First-principles data

- C₁₂H₁₀Cl₂ZnN₂O₄ (#2), uniaxial [100] strain of -3%: r2SCAN+D3(BJ) (remark: doubtful: the cell isn't fully relaxed) electron effective mass m* 2.25 m0
- wurtz-kesterite CZSiS: r²SCAN electron effective mass m* 0.24 m0
- C6H6S6 (P21/c), +2.4% uniaxial strain along [010]: HSE06+D3 electron effective mass m* 1.59 m0
- Al1 Ba2 Ga1 H2 Sn2 (#156), uniaxial [0001] strain of +1.5%: GGA-PBEsol electron effective mass m* 0.07 m0
- C3 In3 Sc1 (#194), lattice parameters set to ScGa₃C₃ values: HSE electron effective mass m* 0.63 m0
- Pb₃O₄ (trilead tetraoxide) (#55), P = 3 GPa: r²SCAN electron effective mass m* 0.55 m0
- Cd1 Pb3 Te4 (#215): r²SCAN electron effective mass m* 0.24 m0
- C₂₈H₁₄O₆ (#14), P = 2 GPa: r2SCAN+D3(BJ) electron effective mass m* 2.06 m0
- La2 Nb1 O8 Ta1 (#5): GGA-PBEsol (remark: doubtful) electron effective mass m* 2.31 m0
- Al2 Ca1 O6 Zr1 (#155): r²SCAN (remark: doubtful) electron effective mass m* 1.41 m0
- Hf2 O9 Sn1 Sr3 (#123), P = 1.5 GPa: r²SCAN electron effective mass m* 0.44 m0
- Y₂Si₂O₇ (YPS) (#227): GGA-PBEsol electron effective mass m* 1.20 m0
- cubic CaSiO3 perovskite (Pm-3m), -4.5% uniaxial strain along [001], other dimensions held: PBEsol+D3 electron effective mass m* 0.58 m0
- Ge1 N8 Si5 (#9): GGA-PBEsol electron effective mass m* 0.51 m0
- Cd1 I6 Mg2 (#12), P = 2 GPa: HSE06+D3 electron effective mass m* 0.55 m0
- N3 P1 Zn2 (#36), uniaxial [100] strain of +2.4%: GGA-PBEsol electron effective mass m* 0.32 m0
- Be1 Mg1 P4 Si2 (#82): MS0 electron effective mass m* 0.37 m0
- Ba2 Pb1 Te3 (#164): GGA-PBEsol electron effective mass m* 0.24 m0
- N2 O6 Zn1 (#205), uniaxial [110] strain of -2.4%: r2SCAN+D3(BJ) (remark: doubtful) electron effective mass m* 8.36 m0
- Ga2 In2 S1 Se3 (#6), -3.6% biaxial (001) strain at constant perpendicular cell length: rev-vdW-DF2 electron effective mass m* 0.15 m0
- N6 S1 Sb4 (#58): r²SCAN electron effective mass m* 0.32 m0
- Li3PSe4 (Pmn21), -1.6% biaxial strain in the (010) plane: r²SCAN (remark: doubtful) electron effective mass m* 0.68 m0
- NaCaSbCl6 (P312): HLE17 electron effective mass m* 1.95 m0
- 8H-carborundum, biaxially strained by -0.8% in the (112̄0) plane: HSE electron effective mass m* 0.37 m0; vs lab value: unstrained SiC (phase not stated): electron mass 0.6 m_e (mean value)
- Pb1 Se6 Zn5 (#156): LDA electron effective mass m* 0.81 m0
- Ca1 Nb1 O6 V1 (#8), +4.5% [010]/[100] shear strain: r²SCAN (remark: doubtful) electron effective mass m* 2.54 m0
- Mg2 S1 Se5 Zn4 (#1): HSE electron effective mass m* 0.16 m0
- B1 Cu1 Hg1 Se4 Zn1 (#82), uniaxial [100] strain of -1%: GGA-PBEsol electron effective mass m* 0.06 m0
- Ge3 Mg4 Se5 Te2 (#160), biaxially strained by -2% in the (0001) plane: mBEEF electron effective mass m* 0.26 m0
- Bi2WO6 (Aea2), -4.5% biaxial strain in the (001) plane: GGA-PBEsol (remark: doubtful) electron effective mass m* 1.56 m0
- As2 Te1 Zn1 (#160), +1% biaxial (0001) strain at constant perpendicular cell length: LDA electron effective mass m* 0.20 m0
- Cd2 Li1 Sc1 Te4 (#121): mTASK electron effective mass m* 0.52 m0